DFT results

At the PET-OMat-S (machine-learned potential) level, Au2 Cu1 Mn3 Sn2 (Amm2, No. 38) ([100] axis strained uniaxially by +2%) shows an energy difference ΔE with respect to the unstrained lattice of 1.764 meV per atom and an applied uniaxial stress (σ > 0 for tension) of 1.663 GPa.

According to PBE, HfZrNb2N4 (Pmmm) (+2.25% biaxial strain in the (100) plane) has a calculated electronic band gap of 0.00 eV.